Simulation summary

| crystal | symmetry | case | method | remark | ²⁷Al principal hyperfine constant Aii (smallest in magnitude) [MHz] | intermediate-magnitude principal component of A(²⁷Al) [MHz] | largest-magnitude principal value of the ²⁷Al hyperfine tensor [MHz] |
|---|---|---|---|---|---|---|---|
| wurtzite AlN | P63mc | Li on Al's site next to Mg on Al's site, charge 0, spin 3/2, about Cs symmetry, nucleus: Al with 4 N at 1.87 to 1.89 Å, 3.74 Å from the atom with the most spin, mean of 2 alike | HSE06 | the isotropic part lacks core polarization | -8.16 | -9.17 | -9.31 |
| α-aluminum oxide | - | Hf-on-Al substitution paired with a Ga-on-Al substitution, charge 0, spin 1/2, about C3 symmetry, nucleus: Al with 6 O at 1.84 to 1.99 Å, 3.37 Å from the atom with the most spin, mean of 3 alike | HSE06 | this charge is never the stable one; the isotropic part lacks core polarization | 3.59 | 3.73 | 5.02 |